DFT results

YbMn(PO4)2 (P-1) / r2SCAN+U / electron effective mass for density of states calculations: 25 m_0 / effective density of states in the conduction band at 300 K: 3.2e+21 cm⁻³ / energy offset of the next same-spin conduction band: 1.33 eV / hole mass: 5.2 m_0 / density of states effective mass of holes: 5.4 m_0 / effective valence band density of states (300 K): 3.1e+20 cm⁻³
PtNaCsH6 (P312, no. 149) / r2SCAN shifted to the HSE06 gap / ordinary index n_o at 589 nm (E ⊥ c): 1.76 / c-axis refractive index at 589 nm: 1.79
Zn5Ir2Ca5 (C2/m, no. 12) / r²SCAN / Fermi-level DOS including spin-orbit effects: 0.46 per eV per atom / spin-orbit-corrected cohesive energy E_coh: 2.86 eV per atom
HgBa2S5 (Pnma, no. 62) / r2SCAN+rVV10 / main component V_zz of the EFG tensor at Ba: -5.00 ×10²¹ V/m² / asymmetry parameter η of the Ba EFG tensor: 0.50 / abs(C_Q) for Ba: 28.6 MHz / highest NQR transition frequency for Ba: 14.9 MHz